DFT results

CaLaN4 (C2, no. 5), neutral N_i center, 24-atom cell
functional: DFT-r2SCAN
maximum atomic displacement in the host lattice: 0.329 Å

La2PtSi2 (C2/m), neutral Si vacancy (9-fold site), 30-atom cell
functional: DFT-r2SCAN
maximum atomic displacement in the host lattice: 0.260 Å

Ca2P3Pt7Sc (I-4m2, no. 119), neutral Sc_i center, 26-atom cell
functional: DFT-r2SCAN
maximum atomic displacement in the host lattice: 0.226 Å

FeIK2O6 (Fm-3m, no. 225), neutral He_i center, 40-atom cell
functional: DFT-r2SCAN
remark: not the ground state
maximum atomic displacement in the host lattice: 0.151 Å

I10La6Os (P-1, no. 2), neutral Os_i center, 34-atom cell
functional: DFT-HSE06
maximum atomic displacement in the host lattice: 0.725 Å

HfNbPtS6 (P3m1, no. 156), neutral Li_i center, 36-atom cell
functional: r2SCAN+D3(BJ)
maximum atomic displacement in the host lattice: 0.169 Å

Ag3Al6Ga2 (R-3m, no. 166), neutral N_i center, 44-atom cell
functional: DFT-r2SCAN
maximum atomic displacement in the host lattice: 0.125 Å

CuSe4Ta4Te4 (I-4m2, no. 119), neutral B_i center, 26-atom cell
functional: DFT-r2SCAN
maximum atomic displacement in the host lattice: 2.217 Å

Al3MoN6Nb2 (P3m1, no. 156), neutral H_i center, 48-atom cell
functional: DFT-r2SCAN
remark: doubtful: the cells may differ in a second way, such as a distortion that only some of them made, so their differences needn't come from the stated change
maximum atomic displacement in the host lattice: 0.189 Å

B2CaCo3 (P6/mmm, no. 191), neutral C_i center, 36-atom cell
functional: DFT-r2SCAN
maximum atomic displacement in the host lattice: 0.743 Å

Cd4Zn3Te7 (Imm2), neutral Cu interstitial, 28-atom cell
functional: DFT-r2SCAN
maximum atomic displacement in the host lattice: 0.591 Å

Mg14SnY (Amm2, no. 38), neutral C_i center, 32-atom cell
functional: DFT-r2SCAN
maximum atomic displacement in the host lattice: 0.175 Å

NbPtB (Cmcm), neutral O interstitial, 30-atom cell
functional: DFT-r2SCAN
maximum atomic displacement in the host lattice: 0.325 Å

MgTe (P42/mnm, no. 136), neutral Cu_i center, 32-atom cell
functional: DFT-r2SCAN
maximum atomic displacement in the host lattice: 0.542 Å

C4NbTa4V3 (P3m1, no. 156), neutral C_i center, 48-atom cell
functional: DFT-r2SCAN
maximum atomic displacement in the host lattice: 0.183 Å

NaBaScSi2O7 (P21/m), neutral O vacancy (site 3 of 5), 24-atom cell
functional: DFT-HSE06
maximum atomic displacement in the host lattice: 0.202 Å

rock-salt SnAs (Fm-3m), neutral H interstitial, 32-atom cell
functional: DFT-r2SCAN
maximum atomic displacement in the host lattice: 0.318 Å

As3Ga6N2P (P1, no. 1), neutral O_i center, 24-atom cell
functional: DFT-r2SCAN
maximum atomic displacement in the host lattice: 0.419 Å

GaGeLaPd2 (P4/nmm, no. 129), neutral C_i center, 30-atom cell
functional: DFT-r2SCAN
maximum atomic displacement in the host lattice: 0.153 Å

AlGa5Sn (P4/mmm, no. 123), neutral C_i center, 28-atom cell
functional: DFT-r2SCAN
maximum atomic displacement in the host lattice: 0.376 Å

BiCl6MgRb (P312, no. 149), neutral Li_i center, 27-atom cell
functional: DFT-r2SCAN
maximum atomic displacement in the host lattice: 1.385 Å

Al3MoTi4 (P4/mmm, no. 123), neutral Al_Mo center, 32-atom cell
functional: DFT-r2SCAN
maximum atomic displacement in the host lattice: 0.126 Å

Sr3PtPd8 (C2/m), neutral Sr interstitial, 36-atom cell
functional: DFT-r2SCAN
maximum atomic displacement in the host lattice: 1.330 Å

Sr4Zn (I4/mmm, no. 139), neutral Zn_i center, 25-atom cell
functional: DFT-r2SCAN
maximum atomic displacement in the host lattice: 0.152 Å

Ga2PtRh3 (P2/m, no. 10), neutral O_i center, 24-atom cell
functional: DFT-r2SCAN
maximum atomic displacement in the host lattice: 0.296 Å

S4Te3Zn7 (R3m, no. 160), neutral Cu_i center, 42-atom cell
functional: DFT-r2SCAN
maximum atomic displacement in the host lattice: 0.278 Å

As2Ga3In3P4 (Pmm2, no. 25), neutral O_i center, 24-atom cell
functional: DFT-r2SCAN
maximum atomic displacement in the host lattice: 0.558 Å

HfZr3S6Se2 (P1), neutral Li interstitial, 24-atom cell
functional: r2SCAN+D3(BJ)
maximum atomic displacement in the host lattice: 0.203 Å

La2GeBr2 (P-3m1), neutral Br interstitial, 35-atom cell
functional: r2SCAN+D3(BJ)
maximum atomic displacement in the host lattice: 0.567 Å

In8Mg2Zn (P4/mmm, no. 123), neutral O_i center, 33-atom cell
functional: DFT-PBEsol
maximum atomic displacement in the host lattice: 0.665 Å

Si3Yb (I4/mmm, no. 139), neutral B_i center, 64-atom cell
functional: DFT-r2SCAN
maximum atomic displacement in the host lattice: 0.377 Å

In3Se2 (Fdd2), neutral Se interstitial, 30-atom cell
functional: DFT-PBEsol
maximum atomic displacement in the host lattice: 2.225 Å